DFT results

Compound & Case & Theory & Remark & Decadic logarithm of the uptake rate ratio r(Cu(111))/r(SiOCH) at 250 °C & Decadic logarithm of the uptake rate ratio r(Cu(111))/r(SiOCH) at 400 °C & Decadic logarithm of the uptake rate ratio r(Cu(111))/r(SiOCH) at 550 °C \\
\hline
bare Cu(111) vs. methylated amorphous SiO2 standing in for SiOCH, σ(Si-CH3) = 2.8 nm⁻², σ(OH) = 1.4 nm⁻² & initial uptake of SiH2I2 after the inhibitor aniline (100 Pa; a layer with a one-molecule gap in each cell wherever it stays), precursor at 10 Pa & transition-state theory on r²SCAN+rVV10 (no better than guessing on published processes) & this method missed its lab check on sticking probabilities; first steps on ideal surfaces, not a film's selectivity; one patch of a glass that a learned potential made; the slab may have a lower form; this approach missed its lab check on selectivity; uptake on SiOCH is rough & 2.1 & 8.5 & 8.0 \\